First-principles data

formula  space group  system  theory  result
VCu3  Pm-3m  on the lattice of VIr3  optB88-vdW  DOS within ~0.2 eV of EF 0.639 states/eV per atom; average Fermi velocity 3.789 10⁵ m/s; spin polarization near EF -1.65 %; maximum spin magnetic moment on a single atom 2.293 Bohr magnetons
CoPtGe  F-43m  -  PET-OMat-S (machine-learned potential)  frequency of the lowest Γ-point optical mode (negative values denote imaginary frequencies) 183.1 cm⁻¹